vdW-DF-C09 gives Cd5Hg2S6Se (Imm2) a hole mass (harmonic mean over directions) of 0.194 m_e.